First-principles data

r2SCAN gives cubic Ga₂Ca₆N [Fm3̄m] a wavelength at the reflectance minimum of 450 nm and a dip reflectivity R_dip of 37 %.
r2SCAN predicts that tetragonal TiMgCu₂Se₄ [I4̄2m] has a minimum titanium–selenium bond distance d_min of 2.41 angstrom, a minimum copper–selenium bond distance d_min of 2.42 angstrom and a minimum magnesium–selenium bond distance d_min of 2.58 angstrom.
r2SCAN predicts that Rb2Na3H5 [C2/m] has an effective mass of holes at 3° to the c-axis of 2.1 m0, a b-axis hole effective mass of 3.5 m0 and a hole effective mass at 3° from the normal to the bc plane of 7.3 m0.
r2SCAN+rVV10 gives monoclinic C₆H₈N₁₀ [P2₁/c] a shear modulus of 11.2 GPa, an elastic modulus of 27.9 GPa, a Poisson's ratio (μ) of 0.25, a density of 1.62 g cm⁻³, a bulk modulus B of 8.1 GPa and a Ranganathan–Ostoja-Starzewski anisotropy index of 11.